First-principles data

| compound | case | functional | remark | shortest bond length O-La [Å] | longest bond length O-La [Å] | bond length O-C (to the adsorbate) [Å] |
|---|---|---|---|---|---|---|
| hexagonal La2O3 with a bare (0001) surface | surface O atom (bonded to 2 La, and to C of the adsorbate; 1.6 Å above the adsorbate-free surface's top heavy atom) beside reacted hexafluorobutadiene (split into 3 × F (on La) and C4F3 (on La and O)), coverage 0.83 per nm² | r2SCAN+rVV10 | other products may be lower | 2.69 | 3.07 | 1.21 |